Computed values

wurtsalt ZnZrN2 was studied in an optimally tuned hybrid (PBE-based, with a spin-orbit correction), where its min. direct gap minus Eg (optimally tuned hybrid DFT) equals 0.69 eV.

Experiment gives PbS (Fm-3m) an electronic permittivity of 18.5 (NaCl type). Within HSE06, on the structure from r2SCAN+rVV10, galena (PbS) (Fm-3m) is found to have a high-frequency dielectric constant (HSE06) of 13.35.

The (10-14) surface plane of Ca3Rh7B2 (No. 166) was studied in r2SCAN meta-GGA, where its work function Φ equals 3.40 eV.

CdAlSbTe (R3m) was studied in PBEsol, with HSE06's band energies, where its ρ_acoustic/ρ_total for holes, to the nearest 5% equals 5 %, its hole transport relaxation time τh equals 69 fs, its μh along c (tetragonal, trigonal or hexagonal) equals 140 cm2/V·s, its hole mobility along the highest-mobility axis (full matrix elements) equals 430 cm2/V·s, its thermopower magnitude at a hole density of 10¹⁸ cm⁻³ from the same model equals 330 μV K⁻¹ and its m*_DOS,h (HSE06 bands) equals 0.35 m_e.